DFT results

| Formula | Space group | System | Method | Remark | ⁶⁹Ga isotropic hyperfine coupling [MHz] | Axial hyperfine coupling constant b of ⁶⁹Ga (with A∥ = a + 2b) [MHz] |
|---|---|---|---|---|---|---|
| gallium nitride (GaN) | - | missing nitrogen atom complexed with a manganese atom occupying a gallium lattice site (v_N–Mn_Ga), charge +2, spin 3/2, about Cs symmetry, nucleus: Ga with 3 N at 1.89 Å, 3.45 Å from the atom with the most spin | PBEsol on HSE06 geometries | may be spin-contaminated; the isotropic part lacks core polarization | -11.5 | -5.98 |
| zinc-blende GaAs | F-43m | Be on Ga's site next to a vacancy of As, charge +1, spin 1/2, about Cs symmetry, nucleus: Ga with 3 As at 2.40 to 2.41 Å, 4.22 Å from the atom with the most spin, mean of 2 alike | DD-PBE0 on HSE06 geometries | this charge is never the stable one; the isotropic part lacks core polarization | 21.5 | 16.0 |
| β-gallium oxide | - | palladium atom occupying a gallium lattice site (Pd_Ga), charge 0, spin 1/2, on the Ga site with 6 O at a mean 2.00 Å, about C1 symmetry, nucleus: Ga with 6 O at 1.89 to 2.10 Å, 3.08 Å from the atom with the most spin | DD-PBE0 on HSE06 geometries | the isotropic part lacks core polarization | -23.2 | 0.58 |